Simulation summary

With harmonic transition-state theory on RPBE//rev-vdW-DF2, we obtain for AlH(CH3)Cl* dissociation to AlHCl* + CH3* on NiAl(100)-Al a log10(k1/s⁻¹), forward step, T = 200 °C of 7.6, a log10(k1/s⁻¹), forward step, T = 300 °C of 8.4, a log10(k1/s⁻¹), forward step, T = 400 °C of 9.0, a log₁₀(k_−1/s⁻¹), reverse step, per site with θ = 1 for each reacting adsorbate, T = 300 °C of 5.2 and a common logarithm of the reaction probability per molecule striking the surface from the gas at 300 °C of 0.0.

Calculations on the reaction H2* + Cl* → HCl* + H* on Si-terminated TaSi2(10-12) precovered with 9.2 Cl per nm² (in-plane cell area 1.53 nm²) with harmonic transition-state theory on RPBE//rev-vdW-DF2 (remark: the surface itself rearranges; the layer rearranges into a lower form than its reference; the layer rearranges into a higher form than its reference, and a lower one may exist; an adsorbed state may be short-lived; the layer has a lower arrangement that the search missed; may include a further rebuilding of the surface; the layer is metastable) yield a log10 k_fwd (s⁻¹ per site, unit coverages) at 200 °C of -5.1, a log10 k_fwd (s⁻¹ per site, unit coverages) at 300 °C of -2.6 and a log10 k_fwd (s⁻¹ per site, unit coverages) at 400 °C of -0.8.

Calculations on the reaction CH3CH2I* → CH3CHI* + H* on Ru(0001) precovered with 1.3 dmbd per nm² (1.59 nm² cell, dmbd: 2,3-dimethylbutadiene) with harmonic transition-state theory on rev-vdW-DF2 (remark: this method missed its lab check on clean surfaces' barriers; only an estimate, as no saddle converged; further bonds break past the saddle) yield a log10(k1/s⁻¹), forward step, T = 200 °C of -0.2, a log10(k1/s⁻¹), forward step, T = 300 °C of 2.1 and a log10(k1/s⁻¹), forward step, T = 400 °C of 3.8.

Calculations on the elementary step CH3CH2I(ad) → CH2CH2I(ad) + H(ad) on acac-modified Ir(111) (ligand density 3.1 nm⁻²) (1.61 nm² cell, acac: acetylacetonate) with harmonic transition-state theory on optB88-vdW//rev-vdW-DF2 (remark: the same calculation in rev-vdW-DF2 missed its lab check on clean surfaces' barriers; the layer has a lower arrangement that the search missed; the barrier may be too high, as the path starts above the reactants' lowest state; the layer rearranges into a higher form than its reference, and a lower one may exist; the search may have missed a lower arrangement of the layer) yield a log10(k1/s⁻¹), forward step, T = 200 °C of -2.3, a log10(k1/s⁻¹), forward step, T = 300 °C of 0.2, a log10(k1/s⁻¹), forward step, T = 400 °C of 2.0 and a log10 of the reactive sticking coefficient at 300 °C, neglecting site blocking by the layer of -12.1.

Calculations on the reaction Ru(chd)(CO)3* → Ru(cyclo[CH2CHCHCHCHCH])(CO)3* + H* on Ru/Si-terminated CsCl-type RuSi(110) (chd: 1,3-cyclohexadiene) with harmonic transition-state theory on optB88-vdW//rev-vdW-DF2 (remark: the same calculation in rev-vdW-DF2 missed its lab check on barriers; the barrier may be too low, as DFT didn't follow the whole path; the barrier may be far too high, as the path may not begin at the reactant's lowest pose) yield a log10(k1/s⁻¹), forward step, T = 200 °C of -5.5, a log10(k1/s⁻¹), forward step, T = 300 °C of -1.9, a log10(k1/s⁻¹), forward step, T = 400 °C of 0.6 and a common logarithm of the reaction probability per molecule striking the surface from the gas at 300 °C of -5.3.

Calculations on CH3(ads) → CH2(ads) + H(ads) on the Rh(100) surface with harmonic transition-state theory on rev-vdW-DF2 (remark: this method missed its lab check on barriers) yield a log10(k1/s⁻¹), forward step, T = 200 °C of 10.2, a log10(k1/s⁻¹), forward step, T = 300 °C of 10.7, a log10(k1/s⁻¹), forward step, T = 400 °C of 11.0 and a log₁₀(k_−1/s⁻¹), reverse step, per site with θ = 1 for each reacting adsorbate, T = 300 °C of 7.5.

With harmonic transition-state theory on r2SCAN+rVV10//rev-vdW-DF2, we obtain for the ligand dissociation Al(N(CH3)2)2Cl(ad) → Al(N(CH3)2)Cl(ad) + N(CH3)2(ad) on Ni2Al3(10-11) (Al-terminated) (remark: the same calculation in rev-vdW-DF2 missed its lab check on barriers) a log10(k1/s⁻¹), forward step, T = 200 °C of 4.0, a log10(k1/s⁻¹), forward step, T = 300 °C of 5.7, a log10(k1/s⁻¹), forward step, T = 400 °C of 6.9, a log₁₀(k_−1/s⁻¹), reverse step, per site with θ = 1 for each reacting adsorbate, T = 300 °C of 6.4 and a common logarithm of the reaction probability per molecule striking the surface from the gas at 300 °C of 0.0.

Calculations on the reaction HfCp2N* → HfCpN* + (Cp)* on Hf/N-terminated HfN(100) with harmonic transition-state theory on r2SCAN+rVV10//rev-vdW-DF2 (remark: the same calculation in rev-vdW-DF2 missed its lab check on barriers; an adsorbate's ring lies on the surface, and has nearly left its metal) yield a log10(k1/s⁻¹), forward step, T = 200 °C of 9.3, a log10(k1/s⁻¹), forward step, T = 300 °C of 10.0 and a log10(k1/s⁻¹), forward step, T = 400 °C of 10.5.